First-principles data

| crystal | space group | functional | result |
|---|---|---|---|
| Ba2V4Te3O18 | C2/c | r²SCAN | elastic stiffness constant C44 16.7 GPa; elastic stiffness constant C55 38.7 GPa; elastic stiffness constant C66 17.1 GPa; elastic stiffness constant C15 3.4 GPa; elastic stiffness constant C25 -2.0 GPa; elastic stiffness constant C35 14.3 GPa |
| tetragonal CaTi2Ir2 intermetallic | I4/mmm, No. 139 | r²SCAN | magnitude of e²qQ/h at the Ti site 20.9 MHz; frequency of the uppermost Ti NQR line 4.48 MHz |
| trigonal CrTeS | P3m1, No. 156 | r2SCAN+rVV10 | partial DOS of Cr 3d states at E_F per eV and Cr atom 0.34; partial DOS of Te 5s states at E_F per eV and Te atom 0.009; partial DOS of Te 5p states at E_F per eV and Te atom 0.48; partial DOS of S 3p states at E_F per eV and S atom 0.22 |
| monoclinic Ba3Au2In4 intermetallic | C2/m, No. 12 | r²SCAN | elastic stiffness constant C11 60.8 GPa; elastic stiffness constant C12 33.0 GPa; elastic stiffness constant C13 15.5 GPa; elastic stiffness constant C22 68.0 GPa; elastic stiffness constant C23 30.5 GPa; elastic stiffness constant C33 63.9 GPa |
| orthorhombic La2InBi intermetallic | Cmcm, No. 63 | r2SCAN+rVV10 | bulk modulus B 50 GPa |
| hexagonal lithium barium copper arsenide LiBa2CuAs2 | P-6m2, No. 187 | r2SCAN+rVV10 | d_NN(Cu–As) 2.57 angstrom; d_NN(Li–As) 2.57 angstrom; d_NN(Ba–Cu) 3.41 angstrom |
| hexagonal TaPtGa intermetallic | P63/mmc, No. 194 | r²SCAN | CIELAB lightness 77; redness (a*) 2; b* 2; colour coordinate C* (CIELAB) 3 |
| hexagonal hafnium palladium selenide Hf6PdSe2 | P-62m, No. 189 | r²SCAN | worst-axis ρ_0λ 138 ×10⁻¹⁶ Ω m² |